Pb3TiO6 [Cmc2_1]
functional: HSE06
calculated bandgap: 2.0 eV